Calculated properties

At the r2SCAN+D3(BJ) level, tetragonal magnesium tin oxide (MgSn3O4) in I4mm (+3.6% shear deformation between [110] and [001]) shows a harmonic average of the effective mass of holes over crystal directions of 0.931 m_e, an E_strained − E_unstrained of 1.251 meV per atom and a shear stress of 0.655 GPa. At the LAK level, RhPt3 in Pm-3m (+2.4% biaxial strain in the (001) plane) shows a volume per atom of 15.9 Å3/atom.